Simulation summary

freestanding (1̄01)-oriented monoclinic Hf₀.₅Zr₀.₅O₂ (P21/c) thin film with a thickness of 8 cation layers, alternating Hf/Zr planes, under +1.5% in-plane biaxial strain, no adsorbates by HSE06 on r²SCAN+rVV10 geometries (remark: this method missed its lab check; the k-mesh can miss a band edge) => ionisation energy (from the bulk band edge, mean of both faces) 7.27 eV
freestanding ZrO₂ membrane with (011) faces and 6 cation layers, derived from the polar oIII polymorph (Pca2_1), polar axis: c, supercell: 1×2, negative-to-positive face transfer: 1 O²⁻ per 76 Å² by one-shot HSE06 on r²SCAN+rVV10 orbitals and geometries (remark: not checked against measurements; the k-mesh can miss a band edge) => ionisation energy (polarization's positive face) 6.94 eV, ionisation energy (polarization's negative face) 6.63 eV, electron affinity (polarization's positive face) 1.91 eV, electron affinity (polarization's negative face) 1.61 eV, calculated band gap (counting any surface states) 5.03 eV
freestanding HfO₂ membrane with (001) faces and 6 cation layers, derived from the polar oIII polymorph (Pca2_1), polar c axis, 1×2 supercell, 2 OH⁻ adsorbed on the positive surface and as many H⁺ on the negative, 2 Sc substituting for Hf and 1 O vacancy, all per 52 Å² cell, dopants in the central layers by r²SCAN+rVV10 (remark: not checked against measurements; sensitive to the arrangement of H; the k-mesh can miss a band edge) => ionisation energy (polarization's positive face) 6.70 eV, ionisation energy (polarization's negative face) 7.08 eV, electron affinity (polarization's positive face) 2.36 eV, electron affinity (polarization's negative face) 2.74 eV, calculated band gap (counting any surface states) 4.34 eV
free-standing rutile (P42/mnm) TiO₂(110) slab with 4 cation layers, +2% equibiaxial strain, adsorbate-free by HSE06 on r²SCAN+rVV10 geometries (remark: this method missed its lab check; the k-mesh can miss a band edge) => ionisation energy (from the bulk band edge, mean of both faces) 7.92 eV
a free-standing (101) film of 8 cation layers cut from polar orthorhombic (Pca21) HfO2, polar axis c, with 1 × (Cl⁻ added on the positive face and H⁺ added on the negative face) per 36 Å² cell by HSE06 on r²SCAN+rVV10 geometries (remark: this method missed its lab check; sensitive to the arrangement of H; the k-mesh can miss a band edge) => ionisation energy (from the bulk band edge, polarization's positive face) 8.25 eV, ionisation energy (from the bulk band edge, polarization's negative face) 6.75 eV
a free-standing (101) film of 6 cation layers cut from tetragonal (P42/nmc) HfO2, indexed on a 3.6 × 3.6 × 5.2 Å cell, 1×2 cell, bare, doped with 2 Al for Hf and 1 O vacancy per 89 Å² cell, dopants in the second cation layer by r²SCAN+rVV10 (remark: not checked against measurements; the doped film is only metastable; the k-mesh can miss a band edge) => ionisation energy (face near the dopants) 6.47 eV, ionisation energy (far face) 7.27 eV, electron affinity (face near the dopants) 1.91 eV, electron affinity (far face) 2.71 eV, calculated band gap (counting any surface states) 4.56 eV
substrate-free (2̄01) film of beta-Ga₂O₃ (C2/m) made up of 6 cationic layers, indexing cell: 12.2 × 3.0 × 5.8 Å, adsorbates: none by r²SCAN+rVV10 (remark: not checked against measurements; the k-mesh can miss a band edge) => ionisation energy (mean of both faces) 8.02 eV, electron affinity (mean of both faces) 5.08 eV, calculated band gap (counting any surface states) 2.94 eV
a free-standing (001) film of 6 cation layers cut from θ (C2/m) Al2O3, indexed on a 11.8 × 2.9 × 5.6 Å cell, 2×1 cell, with 1 × (O added as a peroxide) on each face per 34 Å² cell by r²SCAN+rVV10 (remark: not checked against measurements; the k-mesh can miss a band edge) => ionisation energy (mean of both faces) 6.88 eV, electron affinity (mean of both faces) 3.20 eV, calculated band gap (counting any surface states) 3.68 eV
free-standing rock-salt (Fm-3m) GaN(100) slab with 12 cation layers, zero adsorbate coverage by one-shot HSE06 on r²SCAN+rVV10 orbitals and geometries (remark: not checked against measurements; the k-mesh can miss a band edge) => ionisation energy (mean of both faces) 5.28 eV, electron affinity (mean of both faces) 4.01 eV, calculated band gap (counting any surface states) 1.27 eV
freestanding (111) film of cubic-phase CeO₂ (fluorite, space group Fm-3m) with a thickness of 5 cation layers, H₂O uptake: 1 per 51 Å² per face by one-shot HSE06 on r²SCAN+rVV10 orbitals and geometries (remark: this method missed its lab check; sensitive to the arrangement of H; the k-mesh can miss a band edge) => ionisation energy (from the bulk band edge, mean of both faces) 7.28 eV